Calculated properties

Bi4Re2O13 (Pc) by r2SCAN+rVV10 => lowest zone-centre optical mode frequency 24 cm⁻¹, highest zone-centre vibrational frequency including the LO shift 1000 cm⁻¹, minimum principal static dielectric constant εs,min 11.33
tantalum dihydride (TaH2) (P63mc, No. 186) by GGA-PBEsol => lowest zone-centre optical mode frequency 117 cm⁻¹, maximum phonon frequency ω_max at the Gamma point (no NAC) 1532 cm⁻¹, in-phase vibration frequency of H and its periodic replicas 1252 cm⁻¹
silver tricyanomethanide (AgC4N3) (Ima2, No. 46) by r2SCAN+D4 => lowest zone-centre optical mode frequency 39 cm⁻¹, highest zone-centre vibrational frequency including the LO shift 2303 cm⁻¹
RbPb2IO6 (R3, No. 146) by r2SCAN+rVV10 => lowest zone-centre optical mode frequency 58 cm⁻¹, highest zone-centre vibrational frequency including the LO shift 690 cm⁻¹, mean polar phonon frequency 79 cm⁻¹
TlLuTe2 (R-3m) by r2SCAN+rVV10 => lowest zone-centre optical mode frequency 43 cm⁻¹, highest zone-centre vibrational frequency including the LO shift 160 cm⁻¹, mean polar phonon frequency 70 cm⁻¹
LiSiF5 (C2/c) by r2SCAN+rVV10 => lowest zone-centre optical mode frequency 25 cm⁻¹, highest zone-centre vibrational frequency including the LO shift 960 cm⁻¹
RbSO4F (P-1, No. 2) by r2SCAN+rVV10 => lowest zone-centre optical mode frequency 58 cm⁻¹, highest zone-centre vibrational frequency including the LO shift 1338 cm⁻¹
BeCdSi2As4 (Pc, No. 7) by r2SCAN+rVV10 => lowest zone-centre optical mode frequency 53 cm⁻¹, highest zone-centre vibrational frequency including the LO shift 510 cm⁻¹
BaCaCdSb2 (Cmc21) by r2SCAN+rVV10 => lowest zone-centre optical mode frequency 52 cm⁻¹, highest zone-centre vibrational frequency including the LO shift 219 cm⁻¹
lead thiocyanate (Pb(SCN)2) (C2/c, No. 15) by r2SCAN+rVV10 => lowest zone-centre optical mode frequency 31 cm⁻¹, highest zone-centre vibrational frequency including the LO shift 2108 cm⁻¹
tetragonal BiOCl (P4/nmm) by r2SCAN+D4 => lowest zone-centre optical mode frequency 68 cm⁻¹, highest zone-centre vibrational frequency including the LO shift 541 cm⁻¹, minimum principal static dielectric constant εs,min 11.24
BiPSeS3 (P-1, No. 2) by r2SCAN+D4 => lowest zone-centre optical mode frequency 44 cm⁻¹, highest zone-centre vibrational frequency including the LO shift 563 cm⁻¹
Hg(CN)2 (I-42d, No. 122) by r2SCAN+rVV10 => lowest zone-centre optical mode frequency 37 cm⁻¹, highest zone-centre vibrational frequency including the LO shift 2259 cm⁻¹
TlTaBr5Cl3 (P1, No. 1) by r2SCAN+rVV10 => lowest zone-centre optical mode frequency 21 cm⁻¹, highest zone-centre vibrational frequency including the LO shift 380 cm⁻¹
β-TeO2 (Pbca) by r2SCAN+D4 => lowest zone-centre optical mode frequency 28 cm⁻¹, highest zone-centre vibrational frequency including the LO shift 776 cm⁻¹, minimum principal static dielectric constant εs,min 7.90
cubic zinc indium sulfide by r2SCAN+rVV10 => lowest zone-centre optical mode frequency 52 cm⁻¹, highest zone-centre vibrational frequency including the LO shift 363 cm⁻¹